- N on O's site with added F near the interface of amorphous SiO2 on amorphous InGaZnO4 (model 2), 1.5 Å into the amorphous InGaZnO4 from interface 1: HISS (remark: one site in one model; one charge is only metastable; the glass itself may hold the carrier; the same calculation in HSE06 missed its lab check) transition level above valence band of amorphous InGaZnO4 (-1/-2) 3.97 eV